DFT results

bixbyite In2O3 (space group Ia-3), Ga on In's site next to N on O's site, charge +3, spin 1, on the In site with 6 O at a mean 2.19 Å, about C1 symmetry, nucleus: In with 5 O at 2.08 to 2.17 Å, 2.9 Å from the atom with the most spin by DD-PBE0 on HSE06 geometries (remark: the ground state is unsure; the isotropic part lacks core polarization) → ¹¹⁵In isotropic hyperfine constant -21.4 MHz, ¹¹⁵In dipolar hyperfine coupling T (A∥ = A_iso + 2T) 2.32 MHz